Calculated properties

FePI [Pmn21], -1% uniaxial strain along [010] by DFT-PBEsol (remark: without LO-TO splitting) -> top zone-centre optical mode 397 1/cm